First-principles data

Q: What does DD-PBE0 on HSE06 geometries give for Mo incorporated on the Ga sublattice in beta-gallium oxide (No. 12) (charge +1, spin 1, on the Ga site with 6 O at a mean 2.00 Å, about C1 symmetry, nucleus: Ga with 6 O at 1.92 to 2.12 Å, 3.12 Å from the atom with the most spin) (remark: the isotropic part lacks core polarization)?
A: The isotropic ⁶⁹Ga hyperfine coupling a is 63.7 MHz and the axial ⁶⁹Ga hyperfine coupling b (A∥ = a + 2b) is 1.39 MHz.

Task: estimate the r2SCAN on HSE06 geometries result for a Ca–Sc defect pair (Ca_Ga–Sc_Ga) in wurtzite gallium nitride (charge 0, spin 1/2, about C1 symmetry, nucleus: Ga with 4 N at 1.92 to 1.99 Å, 1.99 Å from the atom with the most spin) (remark: the isotropic part lacks core polarization; in a test radical the isotropic part was over 25% off the all-electron value).
Answer: isotropic ⁶⁹Ga hyperfine coupling a -81.8 MHz and axial ⁶⁹Ga hyperfine coupling b (A∥ = a + 2b) -2.26 MHz